r²SCAN predicts that monoclinic ZrSi₂O₆ (C2/c) has an enthalpy of formation of -3.23 eV per atom. GGA-PBEsol predicts that neutral H in an interstitial position in cubic Ta₃Mo₅ (Im-3m) (32-atom simulation cell) has a DOS within ~0.4 eV of E_F of 0.549 states/eV per atom. HSE03 predicts that the (100) surface plane of tetragonal CaAl₂Te₄ (P4/nbm) (film thickness 8.0 Å) has an ionization energy of 6.14 eV. r²SCAN+D3(BJ) predicts that substitutional As on the S site (site 3 of 4) in orthorhombic TaNb₂ReS₈ (Imm2) (1 in every 16 substituted) has an a of 3.274 angstrom, a b lattice parameter of 24.07 angstrom, a lattice constant c of 5.670 angstrom, an average distance from the dopant site to its 3 nearest neighbors of 2.581 angstrom and a relative variation of the volume per atom of -0.110 %. r²SCAN+SOC predicts that a neutral Mo vacancy defect (site 3 of 3) in tetragonal ordered W₀.₅Mo₁.₅N (P-4m2) (24-site supercell, all Δμ = 0 relative to the elemental phases) (remark: doubtful: it includes the strain energy of another functional's geometry) has a formation energy E_f of 0.88 eV. HSE gives the (100) surface plane of monoclinic Mg₂Ir₃Zn₆ (C2/m) (film thickness 8.6 Å) a workfunction of 3.93 eV. HSE predicts that the (010) surface plane of orthorhombic Sr₂Zn₃O₅ (Immm) (film thickness 4.2 Å) has a computed E_g^dir of 3.405 eV. LDA gives PtCo3Ge4 (Pm) a DOS within ~0.4 eV of E_F of 0.611 states/eV per atom.